formula & space group & functional & mean interband ε2 from 800 to 2500 nm \\
\hline
SrRh$_2$Al$_{10}$ & Cmcm, #63 & DFT-r2SCAN & 42 \\
Hf2NiSi2 & C2/m & DFT-r2SCAN & 28 \\
SrRh$_4$Si$_3$ & P4/mmm, #123 & DFT-r2SCAN & 28 \\
TaNb$_{14}$Al & P4/mmm, #123 & DFT-r2SCAN & 55 \\
BaAuZnSn2 & I-4m2 & DFT-r2SCAN & 14 \\
Ca$_3$Rh$_2$Bi$_4$ & C2/m, #12 & r2SCAN+rVV10 & 32 \\
ZrTiNi$_2$ & P2$_1$/m, #11 & DFT-r2SCAN & 44 \\
Zr$_5$In$_6$ & Immm, #71 & DFT-r2SCAN & 40 \\
PdAu$_4$Sn & C2/m, #12 & DFT-r2SCAN & 46 \\
Ta3Cr2Ru & P4/mmm & DFT-r2SCAN & 27 \\
ZrMn4Si2 & P42/mnm & DFT-r2SCAN & 37 \\
YIr$_2$Si$_4$ & Pnma, #62 & DFT-r2SCAN & 20 \\
Y$_3$CuGe$_3$ & C2/m, #12 & DFT-r2SCAN & 30 \\
ThRh$_2$ & P6$_3$/mmc, #194 & DFT-r2SCAN & 27 \\
Zr2Pt3 & Cmcm & DFT-r2SCAN & 28 \\
ScTa$_2$Ru & Immm, #71 & DFT-r2SCAN & 29 \\
Ca3Mg3Ga8 & Immm & DFT-r2SCAN & 28 \\
Zr$_6$IrZn$_5$ & Cmmm, #65 & DFT-r2SCAN & 40 \\
MgZr$_2$In$_5$ & Pbam, #55 & DFT-r2SCAN & 26 \\
HfAl4C4 & P-3m1 & DFT-r2SCAN & 3.5 \\
MgHf$_2$Rh$_2$ & P4/mbm, #127 & DFT-r2SCAN & 32 \\
V$_2$MoRu$_3$ & P4/mmm, #123 & DFT-r2SCAN & 61 \\
YSc$_2$RhAl$_3$Si$_2$ & Amm2, #38 & DFT-r2SCAN & 18 \\
Sc$_2$SbS & R$\bar{3}$m, #166 & DFT-r2SCAN & 14 \\